Q: What does Boltzmann equation in PET-OMat, on a structure that the potential relaxed and DFT didn't give for rhombohedral Ni3MgK2O8 (space group R-3m) (temperature: 300)?
A: The mean phonon thermal conductivity κph at room temperature from the Peierls-Boltzmann equation with a learned interatomic potential is 8.11 W m⁻¹ K⁻¹, the phonon thermal conductivity in the direction of highest conductivity at room temperature from Boltzmann transport calculations with an ML potential is 10.20 W m⁻¹ K⁻¹, the phonon thermal conductivity κph in the direction where it is lowest, from the Boltzmann equation with an ML potential at room temperature is 3.93 W m⁻¹ K⁻¹, the anisotropy factor κ_lat(max)/κ_lat(min) at room temperature from the BTE with MLIP force constants is 2.59, the average isotopically pure lattice thermal conductivity at room temperature (BTE, machine-learning potential) is 8.30 W m⁻¹ K⁻¹ and the average phonon broadening relative to mode frequency at room temperature from the BTE with a machine-learning force field is 1.0 %.

Q: What does HSE06 give for rhombohedral B3AsSe6 (space group R-3)?
A: The calculated minimum direct band gap is 3.31 eV.